First-principles data

Crystal	Case	Method	Remark	Initial-state contribution to the O 1s binding energy shift from the average over O atoms in the defect-free film [eV]	Initial-state ΔBE(O 1s) vs. the same atom without the defect [eV]
amorphous InGaZnO₄ generated with a cooling rate of 270 K/ps	O atom (bonded to 2 In, 1 Ga and 1 Zn; 3.25 Å from the defect) at an O vacancy (charge 0; the missing O was bonded to 1 In, 2 Ga and 1 Zn; nearest metals In at 1.2 Å, Ga at 1.7 Å, Ga at 2.3 Å, Zn at 2.6 Å and In at 3.6 Å)	r2SCAN	not checked against measurements; a learned potential made the glass; with the core hole its sign may differ	0.70	-0.02